Computed values

Within r2SCAN+D4, NaTe (P63/mmc) (remark: doubtful: it includes the strain energy of another functional's geometry) is found to have an enthalpy of formation of -0.8 eV atom⁻¹. When NaTe (phase not stated) is measured, the formation enthalpy is -173.3 kJ/mol.
NiO2 (P63mc) was studied in HSE06+D3, where its atomic volume equals 10 Å3/atom.
Within LDA+U, SrV2PdS8 (P-3) is found to have an elastic Debye temperature θ_D of 287.1 K.
CsLuS2 (P63/mmc) was studied in B3PW91, where its calculated smallest direct gap equals 4.257 eV.
ScGe2SbS5 (Cm) was studied in PET-OMat-S (machine-learned potential), where its Γ-point frequency of the computational cell's topmost phonon branch equals 293.4 1/cm.
Within DFT-PBEsol, Hf2VSi2Ge (Cmmm) (at the lattice parameters of Ti2VSi2Ge) (remark: without LO-TO splitting) is found to have a highest Γ-point phonon frequency of 437 1/cm.
Ge3PbC4 (Pm) was studied in DFT-PBEsol (remark: without LO-TO splitting), where its highest Γ-point phonon frequency equals 1074 1/cm.
AlSeI (C2/m) was studied in rVV10, where its lowest zone-centre optic mode frequency (negative when imaginary) equals 31.69 1/cm.
Within DFT-PBEsol, sodium hydroselenide (NaHSe) (C2) (remark: doubtful) is found to have a unit cell dimension a of 6.160 Å, a b of 6.306 Å and a lattice parameter β (conventional cell) of 91.31 degrees.
Cd2Zn2S3Se (Pm) was studied in AM05, where its enthalpy of formation equals -0.6 eV atom⁻¹.
Within HSEsol, Mg2Sb2O7 (C2/m) is found to have an atomic volume of 13 Å3/atom.
Within hybrid DFT (HSE06), Ca3SnS4 (P4/mmm) (under 6 GPa) is found to have a calculated smallest direct gap of 0.432 eV.